compound & system & functional & remark & ionisation energy (mean of both faces) [eV] & depth of the conduction band minimum below the vacuum level, averaged over both faces [eV] & theoretical band gap E$_{g}$ (counting any surface states) [eV] \\
\hline
substrate-free HfO$_{2}$ film 2 cation layers thick, cut parallel to the (010) plane of the non-polar Pbcn crystal & indices defined for lattice constants 4.9, 5.7, 5.2 Å, nothing adsorbed & one-shot HSE06 on r2SCAN+rVV10 orbitals and geometries & not checked against measurements; the k-mesh can miss a band edge & 8.28 & 2.51 & 5.8 \\